DFT results

Task: estimate the DFT (PBEsol) result for scheelite-type caesium pertechnetate (I4_1/a).
Answer: volume 20.7 Å³ per atom

Q: What does MACE-MPA-0 (machine-learned potential) give for HfZr2TiN4 (P-6m2)?
A: The volume is 11.4 Å³ per atom.